rhombohedral Sr₂PtAl (R3m, no. 160) (+1.2% (0001) biaxial strain) was studied in DFT (LDA), where its DOS near E_F (about ±0.2 eV) equals 0.823 states/eV per atom and its average band velocity magnitude at E_F equals 4.188 10⁵ m/s.

Co6BSiGe (P-6) (no spin) was studied in DFT (r2SCAN), where its DOS near E_F (about ±0.2 eV) equals 1.529 states/eV per atom and its ΔE vs. the FM-initialized calculation equals 190.2 meV per Co atom.

Within hybrid DFT (HSE06), Lu2SiSe (R-3m) is found to have a DOS near E_F (about ±0.2 eV) of 0.123 states/eV per atom, a modulus of rigidity (Hill average) of 48.89 GPa, an E_VRH of 118.7 GPa, an elastic constant C11 of 127.2 GPa, an elastic constant C12 of 36.28 GPa and an elastic constant C13 of 41.61 GPa.

trigonal Fe₃Co₂Ni (P-3m1, no. 164) was studied in AM05, where its DOS near E_F (about ±0.2 eV) equals 1.213 states/eV per atom, its DOS spin polarization near E_F equals -74.50 % and its largest local spin magnetic moment μ_spin equals 2.798 Bohr magnetons.

Ti5Cr (Cmmm) (+1.5% shear strain between [001] and [010]) was studied in WC, where its DOS near E_F (about ±0.2 eV) equals 1.276 states/eV per atom.

tetragonal BeCo₂Si (P4/mmm, no. 123) was studied in hybrid DFT (HSE06), where its DOS near E_F (about ±0.2 eV) equals 0.221 states/eV per atom, its average band velocity magnitude at E_F equals 2.881 10⁵ m/s, its modulus of rigidity (Hill average) equals 155.1 GPa, its E_VRH equals 385.0 GPa, its elastic constant C11 equals 429.1 GPa and its elastic constant C12 equals 182.3 GPa.

orthorhombic Hf₂Co₂Zn (Immm, no. 71) was studied in vdW-DF-cx, where its DOS near E_F (about ±0.2 eV) equals 0.850 states/eV per atom.

Within DFT (PBEsol), tetragonal BaLaTi₂N₅ (P4/mmm, no. 123) (+1% axial strain in the [001] direction) is found to have a DOS near E_F (about ±0.2 eV) of 0.602 states/eV per atom, an energy relative to the unstrained structure of 0.602 meV/atom and a stress along the uniaxial loading direction (positive for tension) of 1.810 GPa.